Ge1 Mg1 S4 Zn1 (I-4), +2.4% strain along the [110] axis, no transverse cell relaxation by r2SCAN+SOC => calculated Eg 2.75 eV
Cd2 Hg1 Mg1 Se4 (P3m1) by r2SCAN => formation energy per atom -0.81 eV atom⁻¹
InAl3AsSb3 (R3m) by LDA => bulk modulus K 57 GPa
quartz-type germanium dioxide, -1.6% [1-100] uniaxial strain by HSE12s => calculated Eg 5.91 eV [observed: unstrained GeO2 (hexagonal, quartz type, P3121): band gap 6.6 eV]
Cl2 Rb1 (C2/m) by PBEsol => mean distance between the rubidium site and the 9 closest atoms 3.561 Å
Bi1 Hf1 Ir1 (F-43m), constrained to the HfCoBi lattice by LDA (VWN) => calculated minimum direct band gap 0.454 eV
CaBi2SO3 (Cm) by PBEsol => orientationally averaged electronic relative permittivity εr,∞ 5.471, n∞ (orientational average) 2.339
Ag1 Ga1 Ge1 O4 (I-4) by PBEsol => calculated minimum direct band gap 1.319 eV
Ba2AlNbO6 (Fm-3m), at 6 GPa by PBEsol => lowest q = 0 optical phonon frequency ν_opt (minus sign if imaginary) 142.1 cm^-1, orientationally averaged electronic relative permittivity εr,∞ 4.962, n∞ (orientational average) 2.228, ne − no 0.000
Fe2 Rh1 (Fd-3m) by PBEsol => formation energy per atom 0.04 eV atom⁻¹
CaAgSi3 (I4mm) by optB86b-vdW => V/N 18.7 Å³ per atom
Cs3F2Cl (P-3m1) by PBEsol (remark: doubtful) => reciprocal of the direction-averaged inverse hole effective mass 3.667 mₑ
Hg1 Li4 Sb2 (R-3m) by r2SCAN => reciprocal of the direction-averaged inverse hole effective mass 0.457 mₑ
Si2STeSe2 (Cm) by HSE06+D3(BJ) => formation energy per atom -0.43 eV atom⁻¹
Al1 Nb1 Rh2 (P4/mmm) by PBEsol => single-crystal elastic constant C13 170.3 GPa, single-crystal elastic constant C33 345.6 GPa, single-crystal elastic constant C44 133.6 GPa, VRH Poisson's ratio 0.286, longitudinal wave velocity of the polycrystalline aggregate 6.338 km/s, transverse acoustic velocity vT in polycrystalline form 3.468 km/s
Cu1 K1 S1 (Pnma) by HSE06 => Debye temperature (elastic) 169.2 K